First-principles data

ωB97X-D3(BJ) gives the abstraction reaction TaBr₅ + GeH₃ → TaBr₄ + GeH₃Br in the gas phase a Ta-Br distance (reacting bond in the first reactant) of 2.46 Å, a Ta-Br Mayer bond order (reacting bond in the first reactant) of 1.15 and a Hirshfeld charge on the Ta in the first reactant of 0.48 e.